Calculated properties

Ta4N3 in #69 / DFT (PBEsol) / lattice parameter c 8.540 angstrom / volumetric mass density 15.68 g/cc / average nearest-neighbour interatomic distance 2.154 angstrom / mean interatomic distance between tantalum and its 4 nearest neighbouring atoms 2.169 angstrom
Ga3PdSc4 in #123 / PET-OMat-S (machine-learned potential) / arithmetic mean of the Voigt and Reuss shear moduli 33.58 GPa / VRH-averaged elastic modulus E 88.79 GPa / elastic stiffness c11 105.5 GPa / elastic stiffness c12 77.87 GPa / elastic stiffness c13 72.74 GPa / elastic stiffness c33 94.18 GPa
Ti6Ga2O in Fm-3m, (111) surface, 9.3 Å film / HSE06 hybrid DFT / calculated band gap 0.0 eV
Ni2La2GeSi in #99, Ga incorporated on the Si sublattice, 1-in-4 replacement / r2SCAN+rVV10 / energy of substitution 0.4 eV
RbICl6 in #166 / r2SCAN meta-GGA / photon energy at which the absorption coefficient reaches 10 μm⁻¹ 2.391 eV / reflectance at 589 nm 23.41 % / refractive index at 589 nm 2.875 / k (589 nm) 0.001 / refractive index at 193 nm 0.761 / k (193 nm) 0.004
Sn2CdPbS4 in #6 / rVV10 / calculated Eg^dir 0.406 eV
Ba5Ca in P4/mmm / vdW-DF2 (remark: doubtful: it includes the strain energy of another functional's geometry) / E_f 0.0 eV atom⁻¹
TaZr3N4 in #166, neutral missing Zr atom (site 1 of 2), relative to the pure elements, supercell of 32 atoms / r2SCAN meta-GGA / formation enthalpy 2.4 eV
TaO2I in Cmcm, sheet, 2 layers / HSE12s / IP 6.2 eV
ZrHfCN in #156, neutral missing Zr atom (next to 3 C and 3 N), relative to the pure elements, supercell of 32 atoms / OFR2 (remark: doubtful: it includes the strain energy of another functional's geometry) / formation enthalpy 6.7 eV
rock-salt SrS in #225, neutral missing Sr atom, supercell size: 32 atoms, chemical potential limit: S-rich / PBEsol+D3 (remark: doubtful: it includes the strain energy of another functional's geometry) / formation enthalpy 3.2 eV
(010)-oriented ZnCd2S2Te surface in #8, 8.3 Å slab / r2SCAN+SOC / CBM depth below vacuum 3.8 eV
AgScBa2O4 in #123, Ti incorporated on the Sc sublattice, 1-in-4 replacement / HSE06 hybrid DFT / calculated width of the largest electronic gap close to EF 3.296 eV / calculated energy separation between the highest filled and lowest empty states 0.000 eV
In2Cd3GeO8 in #8, neutral Li at an interstitial site, supercell size: 28 atoms / DFT (PBEsol) / greatest distance moved by any host atom 0.164 angstrom
(110)-oriented ZnAuTi4 surface in #123, 6.4 Å slab / DFT (PBEsol) / electron work function 4.2 eV
ZnIrSrO5 in #15, Ga incorporated on the Zn sublattice, 1-in-4 replacement / BEEF-vdW (remark: doubtful: it includes the strain energy of another functional's geometry) / energy of substitution -1.8 eV